DFT results

Formula & Space group & Case & Theory & Remark & Result \\
\hline
orthorhombic SrPdCd2 & No. 63 & r2SCAN structure, axes a < c < b & HSE06 + Boltzmann transport with a constant mean free path & not checked against measurements & orbital MR (B ⊥ I, Bλ = 100 T nm, three-axis average) 2.7 %; orbital MR (B ⊥ I, Bλ = 1000 T nm, three-axis average) 63 %; longitudinal orbital magnetoresistance Δρ/ρ at Bℓ = 100 T nm, averaged over three axes 1.2 %; longitudinal orbital magnetoresistance Δρ/ρ at Bℓ = 1000 T nm, averaged over three axes 20 % \\
gaseous methoxo(methyl)bis(methylcyclopentadienyl)zirconium (Zr(MeCp)2Me(OMe)) & - & O atom (bonded to C and Zr), isolated molecule & r2SCAN+rVV10 & - & interatomic distance between bonded O and C atoms 1.39 angstrom; interatomic distance between bonded O and Zr atoms 1.95 angstrom \\